DFT results

When the (11-20) face of Al2CuNi [R3m, rhombohedral] (8.2 Å thin film) is calculated with DFT-LDA, the work function φ is 4.27 eV. When the (11-20) face of AgBaSi [P6_3/mmc, hexagonal] (6.6 Å thin film) is calculated with r2SCAN+SOC, the work function φ is 2.94 eV. We ran DFT (PBEsol) on a slab model of the (10-10) surface of Ni5Mn (thickness ≈ 7 Å, indexed as {11-20} in the underlying hexagonal cell, Pd substituted for the outermost Ni) and found that its work function φ is 4.91 eV. We ran HSE06 hybrid DFT on the (100) face of ZnAu2MgBa [I-4m2, tetragonal] (6.5 Å thin film) and found that its work function φ is 3.26 eV. We ran DFT (PBEsol) on a (11-20) film of BaGeAs (about 9 Å thick, with Al for the outermost As) and found that its work function φ is 3.36 eV. We ran DFT (PBEsol) on the (010) surface of UReB4 [Cmmm] (9.3 Å film) and found that its work function φ is 3.21 eV. We ran optPBE-vdW on the (001) face of GaPd2Y [Pnma, orthorhombic] (8.3 Å thin film) and found that its work function φ is 3.92 eV. When the (11-20) surface of WMo3Ru4 [P-6m2] (6.9 Å film) is calculated with AM05, the work function φ is 3.73 eV. We ran DFT (PBEsol) on the (10-10) face of GaZn2Y3 [P-3m1, trigonal] (8.6 Å thin film) and found that its work function φ is 3.41 eV. We ran AM05 on the (010) surface of Zr3C2O [C2/m] (14.7 Å film) and found that its work function φ is 2.31 eV. When P substituting for As in a sheet of Ni5AsTe2 (1 in 4) is calculated with r2SCAN meta-GGA, the work function φ is 4.32 eV. When the (001) face of CrB-type yttrium monosilicide (17.1 Å thin film) is calculated with v2-sregTM, the work function φ is 3.19 eV. When the (010) face of Sn2GaAu2 [Cmc2_1, orthorhombic] (19.4 Å thin film) is calculated with HSE06 hybrid DFT, the work function φ is 4.30 eV. When the (100) face of Al8Rh [I4/mmm, tetragonal] (12.6 Å thin film) is calculated with WC, the work function φ is 3.76 eV. We ran r2SCAN meta-GGA on the (001) surface of AgCuSb [I4/mmm] (12.6 Å film) and found that its work function φ is 4.32 eV. We ran DFT (PBEsol) on the (100) surface of Hf3Si2 [P4/mbm] (10.5 Å film) and found that its work function φ is 3.87 eV.